The Al-W pair (AlHf–WHf) in m-hafnium dioxide (charge -1, spin 1, about C1 symmetry, nucleus: O with 2 Hf at 2.04 to 2.11 Å and 1 W at 2.08 Å, 2.08 Å from the atom with the most spin) was studied in r²SCAN on HSE06 geometries, where its e²qQ/h for ¹⁷O equals -2.66 MHz and its atomic spin population (Voronoi partitioning) equals 0.083 electrons.
The La-W pair (LaZr–WHf) in ordered Hf0.5Zr0.5O2 in Pc (polar orthorhombic phase, Hf and Zr in alternate (001) planes, charge -2, spin 3/2, about C1 symmetry, nucleus: O with 1 Hf at 2.03 Å and 2 Zr at 2.04 to 2.15 Å, 2.85 Å from the atom with the most spin) was studied in r²SCAN on HSE06 geometries (remark: the sign means little, as η is near 1), where its e²qQ/h for ¹⁷O equals 0.92 MHz.